{"formula": "Ca₃Mg₂", "sg": "No. 127", "xc": "r2SCAN", "mean atomic volume [A^3/atom]": 35.0}